diffusion of the pair of substitutional Mn and a vacancy on Al sites along the Σ3 (112)[1-10] symmetric tilt grain boundary in L12 Al3Sc | PBEsol (remark: not checked against measurements) | energy of the defect at the boundary minus that of the same defect in bulk Al₃Sc: -0.53 eV
diffusion of the pair of substitutional S and a vacancy on Al sites along the coincidence interface of Al3Sc(111) with O-terminated α-quartz SiO2(0001), 3:4 surface unit cells, twist angle 30°, in-plane strain in SiO₂ of 1.7% and 1.7% | RPBE (remark: the same calculation in r2SCAN missed its lab check; an idealized interface; a lower structure may exist) | energy of the defect at the boundary minus that of the same defect in bulk Al₃Sc: -3.87 eV